DFT results

[r2SCAN+rVV10] La7BaSbAs5S2 (space group Pmma): formation energy = -1.9 eV/atom
[r²SCAN] Ti8La7Sb8AsO48 (space group P1), (001) face: surface energy = 0.9 J/m2
[r²SCAN] TaPaBaO6 (space group P312): electronic permittivity by r2SCAN = 3.76
[r²SCAN] KMg2RhSb3O11(OH) (space group P-1): mean surface energy of the equilibrium shape = 0.98 J/m², share of the equilibrium shape on its main form of face = 29 %, flatness of the equilibrium shape = 1.04, elongation of the equilibrium shape = 1.86, sphericity of the equilibrium shape = 0.87, formation energy of a 5 nm particle = -1.709 eV per atom
[r²SCAN] ZnCu3LiSi2S7 (space group Cc): magnetic moment = 0.0 μB/atom
[r²SCAN] LiSiB6 (space group R-3m), (11-23) surface: surface energy = 2.1 J/m2
[HSE06] Na6MgS4O16 (space group P1): calculated least direct gap = 7.35 eV
[r²SCAN] Ce6NbO12 (space group R-3) (remark: the magnetic order is undecided): largest atomic moment = 0.77 μB, magnetisation = 0.20 T, size of the spin polarisation at Fermi level = 100 %, lead of parallel spins over the best other order = 2 meV per magnetic atom
[r²SCAN] Ta3FeCo8 (space group C2/m): energy above competing phases = 81 meV/atom, states at Fermi level = 0.70 per eV per atom
[HSE06] V2Tm2O7 (space group Fd-3m) (remark: 4f moments left out): largest atomic moment = 0.82 μB, magnetisation = 0.19 T, lead of parallel spins over the best other order = 5 meV per magnetic atom
[r²SCAN] CuBaSF (space group P4/nmm), (112) face: surface energy = 0.5 J/m2
[RPBE] V5Si6As4 (space group Cmm2), (001) face, slab: large: adsorption energy of H by RPBE = -0.19 eV, adsorption energy of S by RPBE = -1.16 eV, adsorption energy of H less that of S by RPBE = 0.97 eV
[PBEsol] TiAlCS2 (space group Cmcm), (010) face: surface energy = 0.0 J/m2
[r²SCAN] ReCaO4 (space group P2_1/c): bulk modulus = 98 GPa
[HSE06] BaCuInS3 (space group Cmcm): calculated least direct gap = 1.44 eV, calculated band gap with spin-orbit coupling = 1.44 eV
[r²SCAN] Tl2Co2O7 (space group Fd-3m), (111) surface: surface energy = 0.9 J/m2